First-principles data

the vanadium molybdenum sulfide VMo₃S₈ (No. 6) was studied in r²SCAN+D3(BJ), where its mean separation ⟨d⟩ between sulfur and its 3 closest neighbors equals 2.408 Å.
MoW₃Se₃S₃Te₂ (No. 6) was studied in r²SCAN+D3(BJ), where its mean separation ⟨d⟩ between sulfur and its 3 closest neighbors equals 2.419 Å and its mean separation ⟨d⟩ between selenium and its 3 closest neighbors equals 2.531 Å.
the tungsten molybdenum vanadium sulfide WMo₂VS₈ (No. 8) was studied in PBE+D3(BJ), where its mean separation ⟨d⟩ between sulfur and its 3 closest neighbors equals 2.384 Å.
Mo₂W₂SeSTe₆ (No. 8) was studied in rev-vdW-DF2, where its mean separation ⟨d⟩ between sulfur and its 3 closest neighbors equals 2.441 Å and its mean separation ⟨d⟩ between selenium and its 3 closest neighbors equals 2.566 Å.
NbSnSe3S (Pm) was studied in PBE+D3(BJ), where its mean separation ⟨d⟩ between sulfur and its 3 closest neighbors equals 2.554 Å and its mean separation ⟨d⟩ between selenium and its 3 closest neighbors equals 2.687 Å.
Within r²SCAN, Mg₅PbS₂Se₄ (No. 8) is found to have a mean separation ⟨d⟩ between sulfur and its 3 closest neighbors of 2.446 Å.
Within PBE+D3(BJ), MoW₃S₆O₂ (No. 8) is found to have a mean separation ⟨d⟩ between sulfur and its 3 closest neighbors of 2.397 Å and a mean separation ⟨d⟩ between oxygen and its 3 closest neighbors of 2.082 Å.
Within GGA-PBE, Sb₂STe₂ (No. 11) is found to have a mean separation ⟨d⟩ between sulfur and its 3 closest neighbors of 2.707 Å.
Within PBE+D3(BJ), Sb4Se5S (Cm) is found to have a mean separation ⟨d⟩ between sulfur and its 3 closest neighbors of 2.681 Å and a mean separation ⟨d⟩ between selenium and its 3 closest neighbors of 2.864 Å.
Within GGA-PBEsol, Ga2S2Se (Cc) is found to have a mean separation ⟨d⟩ between sulfur and its 3 closest neighbors of 2.345 Å.
Within PBE+D3(BJ), Sb₂SeSI₂ (No. 26) is found to have a mean separation ⟨d⟩ between sulfur and its 3 closest neighbors of 2.635 Å.
Within GGA-PBEsol, FeTeS (Pmn21) is found to have a mean separation ⟨d⟩ between sulfur and its 3 closest neighbors of 2.295 Å.
Within GGA-PBEsol, Ti₂SO₃ (No. 38) is found to have a mean separation ⟨d⟩ between sulfur and its 3 closest neighbors of 2.367 Å.
ZrHfSO₃ (No. 38) was studied in GGA-PBE, where its mean separation ⟨d⟩ between sulfur and its 3 closest neighbors equals 2.529 Å.
Ga₄SSe₃ (No. 8) was studied in r²SCAN+D3(BJ), where its mean separation ⟨d⟩ between sulfur and its 3 closest neighbors equals 2.354 Å.
ZnPt₃S₄O₂ (No. 38) was studied in GGA-PBE, where its mean separation ⟨d⟩ between sulfur and its 3 closest neighbors equals 2.341 Å.
Within GGA-PBE, ZnPt₃S₅O (No. 38) is found to have a mean separation ⟨d⟩ between sulfur and its 3 closest neighbors of 2.408 Å.
Within GGA-PBEsol, Cd₅PbS₅Te (No. 8) is found to have a mean separation ⟨d⟩ between sulfur and its 3 closest neighbors of 2.556 Å.
SnGeSb₄S₈ (No. 8) was studied in rev-vdW-DF2, where its mean separation ⟨d⟩ between sulfur and its 3 closest neighbors equals 2.707 Å.
In₈SeS₇ (No. 8) was studied in GGA-PBEsol, where its mean separation ⟨d⟩ between sulfur and its 3 closest neighbors equals 2.554 Å and its mean separation ⟨d⟩ between selenium and its 3 closest neighbors equals 2.664 Å.
W3MoS4O4 (Cm) was studied in PBE+D3(BJ), where its mean separation ⟨d⟩ between sulfur and its 3 closest neighbors equals 2.405 Å and its mean separation ⟨d⟩ between oxygen and its 3 closest neighbors equals 2.057 Å.
ZrW₂TaSe₆S₂ (No. 6) was studied in r²SCAN+D3(BJ), where its mean separation ⟨d⟩ between sulfur and its 3 closest neighbors equals 2.459 Å and its mean separation ⟨d⟩ between selenium and its 3 closest neighbors equals 2.590 Å.
Bi₃SbSeS₂Te₃ (No. 8) was studied in PBE+D3(BJ), where its mean separation ⟨d⟩ between sulfur and its 3 closest neighbors equals 2.752 Å and its mean separation ⟨d⟩ between selenium and its 3 closest neighbors equals 2.863 Å.
SnHfSe₂S₂ (No. 8) was studied in PBE+D3(BJ), where its mean separation ⟨d⟩ between sulfur and its 3 closest neighbors equals 2.570 Å and its mean separation ⟨d⟩ between selenium and its 3 closest neighbors equals 2.687 Å.